Calculated properties

CuAl3P2Se2 (P-4m2); AMSET (on r2SCAN's bands); mobility of electrons in the cell 201.5 cm²/(V s); mobility of holes in the cell 28.0 cm²/(V s)